When an O atom (bonded to 3 In; 3.66 Å from the defect) at an O vacancy holding one H (charge +1; as H on metal; the missing O was bonded to 2 In and 1 Ga; nearest metals Ga at 1.9 Å, In at 2.1 Å, In at 2.7 Å, In at 3.5 Å and In at 3.6 Å) in amorphous-phase InGaZnO4 is calculated with LAK on r2SCAN geometries (remark: such values missed their lab check; a learned potential made the glass), the electric quadrupole coupling constant C_Q of the O-17 nucleus is 4.11 MHz.

We ran r2SCAN-D4//ωB97X-D3(BJ) on gaseous GaF2Cl (name: chlorodifluorogallium) (remark: not checked against measurements) and found that its adiabatic IP is 12.15 eV, its EA (vertical) is 0.66 eV, its electron affinity (adiabatic) is 1.96 eV and its VDE (anion) is 3.25 eV.

We ran RPBE//rev-vdW-DF2 on CCCHO/Mo(111) (remark: the same calculation in rev-vdW-DF2 missed its lab check) and found that its formation energy referenced to gas-phase CH4, H2O and H2 is 3.63 eV.

We ran DD-PBE0 on HSE06 geometries on a vacant Hf site in monoclinic hafnium oxide (charge -1, spin 1/2, about C1 symmetry, nucleus: Hf with 7 O at 2.04 to 2.36 Å, 3.3 Å from the atom with the most spin) (remark: the state is in doubt; the isotropic part lacks core polarization) and found that its ¹⁷⁷Hf isotropic hyperfine parameter a_iso is -3.66 MHz and its ¹⁷⁷Hf dipolar HFC A_dip (A∥ = A_iso + 2A_dip) is 0.15 MHz.

We ran r²SCAN on the jump of one solute Al atom into a neighboring Ru vacancy in Ru (P63/mmc) (2.64 Å jump with fractional vector 0.33, 0.67, 0.5) (remark: not checked against measurements) and found that its activation barrier for the jump is 0.87 eV.

When the reaction AsH3 → AsH2* + H* (with the H going to the surface's O, opening one of the surface's Si-O bonds) on amorphous SiO2 dried to 1.4 free OH per nm², with strained Si atoms exposed (1.45 nm² supercell, gas pressure 10 Pa) is calculated with transition-state theory on optB88-vdW//r2SCAN+rVV10 (remark: r2SCAN+rVV10 missed its lab check on sticking probabilities; one patch of a glass that a learned potential made; the slab has a lower form), the log10(net TOF / s⁻¹) at 150 °C, without competing reactions is -6.4, the log10(net TOF / s⁻¹) at 250 °C, without competing reactions is -5.0, the log10(net TOF / s⁻¹) at 350 °C, without competing reactions is -3.9 and the log10(net TOF / s⁻¹) at 450 °C, without competing reactions is -3.5.

We ran r2SCAN+rVV10 on rescaled PBEsol geometries on the B step edge (close-packed, triangular microfacet) on the (111) face of cobalt disilicide (CaF2-type, no reconstruction, vicinal (110) with 4.3 Å wide terraces ending in a complete Si-Co-Si trilayer, step one trilayer high, 2nd-lowest-energy edge (PBEsol, mid-range μ), minimum edge CN = 3 on Si, +1 Si per period vs. bulk plus terraces) (remark: this method missed its lab check) and found that its E_step per period (μ halfway between the pure-element limits) is 1508 meV, its step energy per unit length at chemical potentials midway between the pure-element limits is 401.9 meV/Å, its E_step per period (Co-rich, μ_Co = μ of pure Co) is 1832 meV and its E_step per period (Si-rich, μ_Si = μ of pure Si) is 1184 meV.

We ran optB88-vdW//rev-vdW-DF2 on BH2N(C(CH3)(NCH3))(CH3) adsorbed on the Co(0001) surface (remark: the same calculation in rev-vdW-DF2 missed its lab check on binding energies) and found that its Gibbs adsorption energy within the harmonic approximation at 200 °C and 10 Pa is -0.80 eV, its Gibbs adsorption energy within the harmonic approximation at 300 °C and 10 Pa is -0.48 eV and its Gibbs adsorption energy within the harmonic approximation at 400 °C and 10 Pa is -0.16 eV.